DFT results

monoclinic Sn₃AsTe₂ [C2/m], (001) surface plane, slab thickness = 13.1 Å by DFT-LDA => work function φ 4.7 eV
HfAgAu3 [Amm2] by HSE06 hybrid DFT => density of states within about 0.4 eV of the Fermi energy 0.346 states/eV per atom, ΔE_mix vs. I4/mmm HfAu₄ and I4/mmm HfAg₄ -24.64 meV/atom
monoclinic Ag₄Si₂Te₅Se [Cm] by r²SCAN+D3(BJ) => ΔE_mix vs. Imm2 Ag₂SiTe₃ and Imm2 Ag₂SiSe₃ 21.19 meV/atom
tetragonal Ta₅Rh [P4/mmm], (110) surface plane, slab thickness = 9.2 Å by DFT (PBEsol) => density of states within about 0.2 eV of the Fermi energy 1.017 states/eV per atom